{"compound": "InGaZnO4 (amorphous)", "system": "Zn atom (bonded to 6 O; 3.46 Å from the defect) at an O vacancy (charge 0; the missing O was bonded to 2 In and 2 Ga; nearest metals In at 1.6 Å, Ga at 2.0 Å, Ga at 2.4 Å, In at 2.6 Å and Zn at 2.9 Å)", "method": "r²SCAN", "remark": "not checked against measurements; a learned potential made the glass; with the core hole its sign may differ", "initial-state Zn 1s core-level shift (CLS) from the mean Zn binding energy in the defect-free film [eV]": -0.36, "Zn 1s binding energy shift in the initial-state approximation, relative to the same atom without the defect [eV]": 0.11}
{"compound": "silanol-terminated (101) alpha-cristobalite SiO2 with 4.9 Q³ Si-OH sites per nm²", "system": "ordered monolayer of the silanetriol C2H8O3Si (O-H* + R-Si(OH)3 → O-Si(OH)2R* + H2O, R = ethyl), Γ = 4.9 molecules nm⁻², 2/cell", "method": "optB88-vdW on rev-vdW-DF2 geometries", "remark": "this kind of calculation missed its lab check; such changes were mostly too negative; the silanes aren't cross-linked", "surface-dipole contribution to the work function change on coating (vacuum-level step, no band bending) [eV]": -0.18}
{"compound": "amorphous HfO2 on amorphous InGaZn4O7", "system": "added F atom (bonded to 1 Ga at 1.91 Å and 1 Hf at 2.12 Å with an angle of 145°; 0.3 Å into the amorphous InGaZn4O7 from the interface) at an O vacancy with added F (charge +1; 0.3 Å into the amorphous InGaZn4O7 from the interface) in a stack", "method": "HSE06", "remark": "one small model of the interface", "fluorine partial atomic charge (IAO scheme, ground state) [e]": -0.51}
{"compound": "the gas-phase ion-pair formation e⁻ + Cp → C5H4⁺ (SMILES [C]1C=CC=C1) + H⁻ + e⁻", "system": "parent molecule: cyclopentadienyl radical", "method": "ωB97M-V//ωB97X-D3(BJ)", "remark": "not checked against measurements", "thermochemical threshold Eth(0 K) [eV]": 12.65}